When CuFeSc4 (P4/mmm) is calculated with DFT-r2SCAN, the mean spins by Hirshfeld partitioning (Fe) is 2.08 μB.
We ran DFT-r2SCAN on AlMnZnS4 (Imma) and found that its elastic constant C66 is 5.9 GPa.